When Cu4ZnGe2S7 in Cc is calculated with HSE, the theoretical band gap is 1.73 eV.
When HfSnO4 in Cmmm is calculated with TASK, the theoretical band gap is 3.90 eV.
We ran HSE on RhSn6Ir3S6 in R-3 and found that its theoretical band gap is 1.12 eV.
We ran HSE on GaAl<sub>3</sub>As<sub>4</sub> in No. 215 and found that its theoretical band gap is 1.89 eV. Experiment gives Ga0.25Al0.75As (alloy, F-43m) a band gap of 2.0 eV (300 K, indirect, Schottky barrier photoresponse).
When Li<sub>2</sub>CaGeSe<sub>4</sub> in No. 121 is calculated with r²SCAN, the theoretical band gap is 1.57 eV.
We ran DD-r2SCANH with spin-orbit coupling on PtSe2 in R-3m and found that its theoretical band gap is 0.74 eV. Experimentally, PtSe2 (1T, P-3m1) has a band gap of 0.62 eV (film, bilayer, scanning tunneling spectroscopy).
We ran HSE on Nd(HCO<sub>2</sub>)<sub>3</sub> in No. 160 (remark: 4f levels left out) and found that its theoretical band gap is 6.01 eV.
We ran G₀W₀@HSE06 with spin-orbit coupling on Ba<sub>3</sub>Sb<sub>2</sub>O<sub>6</sub> in No. 2 (start: HSE06) and found that its theoretical band gap is 4.96 eV.
We ran r²SCAN on LaPr<sub>3</sub>Co<sub>8</sub>As<sub>8</sub> in No. 123 (remark: 4f levels left out) and found that its theoretical band gap is 0.00 eV.
When In<sub>2</sub>(CN<sub>2</sub>)<sub>3</sub> in No. 167 is calculated with HSE, the theoretical band gap is 3.37 eV.
We ran HSE on Rb<sub>5</sub>O<sub>2</sub>F in No. 63 and found that its theoretical band gap is 1.40 eV.
We ran r²SCAN on Zn2Co3O8 in P63mc and found that its theoretical band gap is 0.47 eV.